BiTeI (space group P3m1); r2SCAN with spin-orbit coupling; spin splitting at the valence edge in r2SCAN 219 meV; Rashba coefficient of the valence edge in r2SCAN 2.56 eV Å; share of the valence edge's spins on one axis in r2SCAN 50 %; overall share of the valence edge's spins on one axis in r2SCAN 50 %; spin splitting at the conduction edge in r2SCAN 299 meV
CaMgSi (space group Pnma); r2SCAN with spin-orbit coupling; spin splitting at the valence edge in r2SCAN 0.000 meV; Rashba coefficient of the valence edge in r2SCAN 0.00 eV Å; spin splitting at the conduction edge in r2SCAN 0.000 meV; Rashba coefficient of the conduction edge in r2SCAN 0.00 eV Å; valley splitting of the valence edge in r2SCAN 0.000 meV
TlLaHf₂S₆ (space group Pmc2₁); r2SCAN with spin-orbit coupling; spin splitting at the valence edge in r2SCAN 3 meV; spin splitting at the conduction edge in r2SCAN 55 meV; Rashba coefficient of the conduction edge in r2SCAN 0.40 eV Å; share of the conduction edge's spins on one axis in r2SCAN 93 %; overall share of the conduction edge's spins on one axis in r2SCAN 90 %
CsLu₂BiSe₆ (space group Cm); r2SCAN with spin-orbit coupling; spin splitting at the valence edge in r2SCAN 12 meV; spin splitting at the conduction edge in r2SCAN 0.000 meV; Rashba coefficient of the conduction edge in r2SCAN 0.06 eV Å; share of the conduction edge's spins on one axis in r2SCAN 81 %; overall share of the conduction edge's spins on one axis in r2SCAN 81 %